{"formula": "Cu-Co-Sn compound CuCo2Sn2", "sg": "Pmma, no. 51", "xc": "mBEEF", "remark": "doubtful: the run may have ended in a false, metastable or unconverged electronic or spin state", "electronic density of states near the Fermi level (within about 0.2 eV) [states/eV per atom]": 0.461, "spin polarisation near the Fermi level [%]": -19.74, "largest local magnetic moment (spin contribution) [μB]": 1.117}
{"formula": "AuPbSb", "sg": "F-43m", "xc": "MS2", "electronic density of states near the Fermi level (within about 0.2 eV) [states/eV per atom]": 0.301, "mean Fermi speed [10⁵ m/s]": 7.159}
{"formula": "Li-Cu compound Li8Cu", "sg": "I4/mmm, no. 139", "xc": "AM05", "electronic density of states near the Fermi level (within about 0.2 eV) [states/eV per atom]": 0.460}
{"formula": "HfMo3N4", "sg": "C2/m", "xc": "r²SCAN", "electronic density of states near the Fermi level (within about 0.2 eV) [states/eV per atom]": 0.327}